Compound; Space group; System; Theory; Conduction-band effective mass [m_e]
tetragonal Li2CdSiSe4; #82; +2.4% biaxial strain in the (001) plane; GLLB-SC; 0.29